Simulation summary

## tetragonal SrPbZnReO6 in I-4
WC results
net magnetization: 0.10 μ_B/atom